Calculated properties

Bi3InSe6 (R3m) by HSE06+D3(BJ) → theoretical smallest direct gap 0.768 eV
Ag₂PbBr₄ (C2/m, #12) by DD-RSH-CAM → theoretical smallest direct gap 4.703 eV
RbRhSe2 (R-3m) by DD-r²SCANH → theoretical smallest direct gap 1.734 eV
H2HgNCl (Pmma), -0.5% uniaxial strain along [010] by HSE06+D3 → theoretical smallest direct gap 3.971 eV
CaLaPTe (R3m, #160) by r2SCAN meta-GGA → theoretical smallest direct gap 1.732 eV
ScAlN₂ (P3m1, #156), under an applied pressure of 2.5 GPa by GW (G0W0@HSE06) → theoretical smallest direct gap 5.025 eV
ScAuSe₂ (P3̄m1, #164) by r²SCANh → theoretical smallest direct gap 1.447 eV
CsBrF₂ (R3̄m, #166), (0001) biaxial strain, ε = +1.5% by RS-DDH → theoretical smallest direct gap 6.951 eV
LaCuS₂ (R3̄m, #166) by vdW-DF3-opt2 → theoretical smallest direct gap 2.358 eV
AlSbO₃ (R3m, #160) by LMBJ → theoretical smallest direct gap 4.065 eV
MgCd₂HgTe₄ (Amm2, #38) by DFT-LDA → theoretical smallest direct gap 0.418 eV
BaSrSn2Te4 (P2/m) by WC → theoretical smallest direct gap 1.112 eV
RbLiWO₄ (I4̄, #82), uniaxial [001] strain of -3.6% by r²SCAN0 → theoretical smallest direct gap 7.708 eV, energy relative to the unstrained cell 2.038 meV/atom, uniaxial stress, positive in tension -1.071 GPa
scandium orthoaluminate (P2₁/m, #11) by DFT-LDA → theoretical smallest direct gap 5.115 eV
Cu₂HgSiS₄ (Pc, #7), shear strain of +4.5% between the [001] and [010] directions by AK13 → theoretical smallest direct gap 1.397 eV
AlB₂PAs₂ (Imm2, #44), uniaxial [010] strain of +2.4% by HSE06 hybrid DFT → theoretical smallest direct gap 1.875 eV, energy relative to the unstrained cell 6.290 meV/atom, uniaxial stress, positive in tension 5.339 GPa